Computed values

Nb5Pd4As4 (I4/m), (110) surface, 22.2 Å film; r²SCAN; vacuum work function 4.13 eV
BaSr (Fd-3m), (311) slab, 11.5-Å-thick slab; PBEsol; vacuum work function 2.48 eV
CaZn<sub>2</sub>Sb<sub>2</sub> (Amm2), (010) slab, 12.9-Å-thick slab; LDA; vacuum work function 4.35 eV
Hf<sub>2</sub>PdSi<sub>2</sub> (Immm), (100) slab, 5.7-Å-thick slab; LDA; vacuum work function 4.06 eV
IrRh<sub>4</sub>Al<sub>5</sub> (P4/mmm), (110) slab, 8.4-Å-thick slab; HSE06; vacuum work function 4.88 eV
TaPt<sub>2</sub>Pd (Pmmn), (001) slab, 14.5-Å-thick slab; OFR2; vacuum work function 5.06 eV
AuAl (P4/nmm), (001) slab, 15.8-Å-thick slab; PBEsol; vacuum work function 4.33 eV
BaZn<sub>3</sub>Ga (I4mm), (100) slab, 6.7-Å-thick slab; PBEsol; vacuum work function 3.29 eV